At the HSE level, a Zn(Se) center in zinc beryllium selenide (Zn3BeSe4) in I-42m, tetragonal shows an E(+2/+1) - E_VBM of 1.51 eV, an E_CBM - E(+2/+1) of 1.47 eV, an E(+1/0) - E_VBM of 1.71 eV, a donor ionization energy (+1/0) of 1.27 eV, an acceptor ionization energy (0/-1) of 2.31 eV and an E_CBM - E(0/-1) of 0.67 eV.
At the HSE level, a Li(Zn) center in wurtzite-stannite SnZnCu2S4 shows an acceptor ionization energy (0/-1) of 0.07 eV and an E_CBM - E(0/-1) of 1.15 eV.
According to DD-RSH-CAM, a Sn(Bi) center in bismuth magnesium vanadium oxide (BiMgVO5) in P21/c, monoclinic (remark: further charges may be stable) has an E(+1/-1) - E_VBM of 3.17 eV and an E_CBM - E(+1/-1) of 2.47 eV.
At the r2SCAN with HSE06 band edges level, a V(Si) center in Zn2GeSiN4 in I-4, tetragonal (remark: further charges may be stable) shows an E(-3/-4) - E_VBM of 3.74 eV and an E_CBM - E(-3/-4) of 0.27 eV.